We ran LDA+SOC on the (0 0 1) surface plane of tetragonal rubidium (Rb) (I4/mmm) (t<sub>film</sub> = 10.7 Å) (remark: doubtful) and found that its density of states within about 0.2 eV of the Fermi level is 1.197 states/eV per atom.
We ran LDA (VWN) on trigonal La<sub>3</sub>BiS<sub>2</sub>(11-20) (P-3m1) (t<sub>film</sub> = 4.3 Å) (remark: doubtful) and found that its density of states within about 0.2 eV of the Fermi level is 0.895 states/eV per atom.